Computed values

We ran HSE06 ΔSCF on r2SCAN+rVV10 geometries on a surface Ga atom (bonded to 3 O, and to Cl of the adsorbate; level with the adsorbate-free surface's top heavy atom) beside reacted Cl2 (split into Cl (on O) and Cl (on Ga)) on pristine (010) facet of β-phase Ga₂O₃ (adsorbed at an areal density of 0.73/nm²) (remark: its lab check passed, but had no case like this; the surface is metastable, as it has a lower form; other products may be lower) and found that its E_B(Ga 2p3/2) − E_B(substrate Ga 2p3/2) is 1.06 eV.